LDA run on magnesium cadmium zinc oxide MgCdZn₄O₆ in P3m1, +1% uniaxial deformation along [11̄00] (remark: doubtful: the gap is so narrow that the bands may be inverted) finished: electron effective mass m* = 0.13 m0